First-principles data

Compound; Symmetry; System; Functional; Remark; Result
Co3NiSi4; R3; +1.5% biaxial strain in the (0001) plane; PBE; -; volume 11 Å³ per atom
In₆PAs₅; Pm, No. 6; -; LAK; doubtful: it includes the strain energy of another functional's geometry; formation energy -0.4 eV per atom